DFT results

- α-cristobalite SiO2(101) with 4.9 single silanols per nm², band of the bend of OH bonded to Si (the lower in wavenumber of 2 such; 2 modes per cell) at the reacting site before the step O-Ru(C5H5)* + HCOOH → O-Ru(O2CH)* + CpH (earlier: RuCp2 binds at O-H and loses Cp as CpH), 1.6 nm² cell: PBEsol (remark: not checked against measurements; rough, from few k-points) integrated IR absorption intensity per cell, summed over both in-plane polarisations 260 km/mol
- (2×1)-reconstructed Si(100) surface with each dimer atom capped by a single H, band of the symmetric C-H stretch of CH3 bonded to O (one mode per cell) at the reacting site after the step Si-H* + Hf(MeCp)2Me(OMe) → Si-Hf(MeCp)2(OMe)* + CH4, slab model with a cell area of 1.2 nm²: PBEsol (remark: not checked against measurements; the product may have lower forms) IR band intensity per simulation cell (electric field along the surface normal) 10 km/mol
- hydroxyl-covered monoclinic HfO2(001) with 7.6 bridged OH groups per nm², band of the bend of OH bonded to two Hf (the 3rd highest in wavenumber of 4 such; 4 modes per cell) at the reacting site after the step O-H* + HfCl4 → O-HfCl3* + HCl, slab model with a cell area of 1.1 nm²: PBEsol (remark: not checked against measurements; the product may have lower forms) IR band intensity per simulation cell (electric field along the surface normal) 20 km/mol
- OH-terminated α-Al2O3(0001) with 15.3 bridging OH nm⁻², band of the twist of CH2 bonded to two C (the lower in wavenumber of 2 such; one mode per cell) at the reacting site after the step Ru(chd)(CO)3 → Ru(chd)(CO)2* + CO (chd = 1,3-cyclohexadiene), slab model with a cell area of 1.4 nm²: rev-vdW-DF2 (remark: not checked against measurements; the product may have lower forms) IR band intensity per simulation cell (electric field along the surface normal) 3.2 km/mol
- clean (0001) surface of ruthenium, band of the rock of CH3 bonded to N (the 2nd highest in wavenumber of 3 such; one mode per cell) at the reacting site before the step SiMe3* → SiMe2* + Me* (earlier: SiMe3(NMe2) dissociates at its bond to NMe2), slab model with a cell area of 1.0 nm²: rev-vdW-DF2 (remark: not checked against measurements) IR band intensity per simulation cell (electric field along the surface normal) 0.0 km/mol
- amorphous Si3N4 with 4.3 NH2/nm² and 4.3 NH/nm², band of the symmetric N-H stretch of hydrogen-bonded NH2 bonded to Si (one mode per cell) at the reacting site after the step N-H* + SiMe3(NMe2) → N-SiMe3* + HNMe2, slab model with a cell area of 1.2 nm²: rev-vdW-DF2 (remark: not checked against measurements; one small patch, and a learned potential made the glass; the product may have lower forms) IR band intensity per simulation cell (electric field along the surface normal) 0.4 km/mol
- hydroxylated bixbyite Y2O3(111), with 3.1 bridging OH per nm², band of the bend of OH bonded to three Y (the lower in wavenumber of 2 such; 2 modes per cell) at the reacting site before the step O-H* + MoO2Cl2 → O-MoO2Cl* + HCl, 1.9 nm² cell: PBEsol (remark: not checked against measurements) IR band intensity per simulation cell (electric field along the surface normal) 2.7 km/mol
- clean (110) surface of molybdenum, band of the bend of NH bonded to two Mo and N (the higher in wavenumber of 2 such; one mode per cell) at the reacting site after the step N2H4 → NHNH2* + H* (N2H4 dissociates at a bond to H), slab model with a cell area of 1.1 nm²: PBEsol (remark: not checked against measurements; the product may have lower forms) IR band intensity per simulation cell (electric field along the surface normal) 0.0 km/mol
- bare Ge(001)-2×1, band of the Ge-Si stretch of SiH bonded to two Cl and Ge (one mode per cell) at the reacting site after the step SiH2Cl2(g) → SiHCl2* + H* (at the two atoms of one dimer (bare Ge and bare Ge)), slab model with a cell area of 2.6 nm²: PBEsol (remark: not checked against measurements; the product may have lower forms; rough, from few k-points) integrated IR absorption intensity per cell, summed over both in-plane polarisations 0.9 km/mol
- Ir(111) covered by a quarter monolayer of fcc-hollow O in a (2×2) structure, band of the rock of CH2 bonded to C and Ir (mixed with the skeletal bend at C bonded to three C and Ru; one mode per cell) at the reacting site after the step Ru(EtCp)2 → C14H17Ru* + H* (Ru(EtCp)2 dissociates at a C-H bond of an ethyl's CH3), slab model with a cell area of 1.0 nm²: PBEsol (remark: not checked against measurements; the product may have lower forms) IR band intensity per simulation cell (electric field along the surface normal) 0.0 km/mol
- bare beta-Ga2O3 (010), band of the rock of CH3 bonded to N (the 3rd highest in wavenumber of 3 such; 2 modes per cell) at the reacting site after the step SiMe3(NMe2) → SiMe3* + NMe2*, slab model with a cell area of 1.4 nm²: PBEsol (remark: not checked against measurements; the product may have lower forms) IR band intensity per simulation cell (electric field along the surface normal) 0.1 km/mol
- a-InGaZnO4 (6.9 OH/nm²), band of the antisymmetric deformation of SiH3 bonded to O (the lower in wavenumber of 2 such; one mode per cell) at the reacting site after the step O-H* + SiH3(NiPr2) → O-SiH3* + HNiPr2, slab model with a cell area of 1.2 nm²: rev-vdW-DF2 (remark: not checked against measurements; one small patch, and a learned potential made the glass; the product may have lower forms) IR band intensity per simulation cell (electric field along the surface normal) 1.8 km/mol